First-principles data

PET-OMat-S (machine-learned potential) run on cobalt nickel silicide (Co2NiSi3) (C2/m) finished: V/N = 11.2 Å³/atom